Task: estimate the HSE06 hybrid DFT result for orthorhombic BaAuCmSe3 (Cmcm, No. 63).
Answer: computed band gap 2.03 eV

Task: estimate the r²SCAN+rVV10 result for C14H17F2NO4 (P-1).
Answer: computed band gap 4.16 eV

Task: estimate the HSE06 hybrid DFT result for triclinic WSCl4 (P-1, No. 2).
Answer: computed band gap 2.76 eV

Q: What does r2SCAN meta-GGA give for monoclinic AlNi4Si (C2/m, No. 12)?
A: The computed band gap is 0.00 eV.

Q: What does HSE06 hybrid DFT give for monoclinic Cu2KH3Se2O10 (C2/m, No. 12)?
A: The computed band gap is 3.89 eV.

Q: What does HSE06 hybrid DFT give for cubic Ir4Cu3O12 (Im-3, No. 204)?
A: The computed band gap is 0.00 eV.

Task: estimate the HSE06 hybrid DFT result for GeTaS3 (Pnma).
Answer: computed band gap 0.00 eV

Task: estimate the HSE06 hybrid DFT result for monoclinic Ga3PTe3 (Cm, No. 8).
Answer: computed band gap 0.44 eV

Task: estimate the HSE06 hybrid DFT result for GaSnO2F (P4mm).
Answer: computed band gap 3.28 eV

Q: What does HSE06 hybrid DFT give for orthorhombic VScF7 (Cmcm, No. 63)?
A: The computed band gap is 3.66 eV.

Q: What does HSE06 hybrid DFT give for triclinic C12H9ClMnN8 (P-1, No. 2)?
A: The computed band gap is 1.83 eV.

Task: estimate the HSE06 hybrid DFT result for Co3RhPt12 (P4/mmm).
Answer: computed band gap 0.00 eV